First-principles data

- In2GaAlP4 in I-4: revPBE0 (remark: doubtful: it includes the strain energy of another functional's geometry) energy of mixing from In3AlP4 and Ga3AlP4 in the I-42m structure 3.881 meV/atom
- AlGa2InP4 in I-4: HSE06 (remark: doubtful: it includes the strain energy of another functional's geometry) energy of mixing from In3AlP4 and Ga3AlP4 in the I-42m structure 8.842 meV/atom